TiO2-II in Pbcn, -1% strain applied along the [010] axis; HSE06 hybrid DFT; theoretical Eg^dir 4.162 eV [expt.: unstrained TiO2 (anatase, I41/amd): smallest direct gap 3.5 eV]
indium telluride (InTe), 2D sheet, constrained to the InSe lattice; PET-OMAD-S+D3(BJ) (machine-learned potential) (remark: without LO-TO splitting); ω_max(Γ) 229 1/cm
Pa3Sb4 in I-43d, -0.5% uniaxial strain along [110]; r2SCAN meta-GGA; calculated density 10.27 g/cm^3; avg. NN distance rNN 3.116 Å; shortest Sb–X distance (X in the first shell) 3.113 Å; maximum first-shell bond length around antimony 3.449 Å; mean strain normal to the load axis 0.150 %
Mg3Zn5S7Se in P3m1; DFT (PBEsol); cell volume per atom 20.8 Å^3/atom
lanthanum silicide (LaSi2) in P4332; rVV10; cell volume per atom 22.7 Å^3/atom
gamma-In2S3 in P-3m1, (0001)-plane biaxial strain: -2%; GW (G₀W₀@LDA); theoretical energy band gap 1.31 eV [expt.: In2S3 (γ, P-3m1): optical gap 1.44 eV (300 K, Sb-doped, absorption)]
ordered Ga0.5Al1.5O3 in Cm, (001)-plane biaxial strain: +0.75%; DFT (PBEsol); cell volume per atom 9.9 Å^3/atom
PdAuSn8 intermetallic in C222; PET-OMat-S (machine-learned potential); Hill-averaged shear modulus GH 15.66 GPa; VRH Young's modulus 42.55 GPa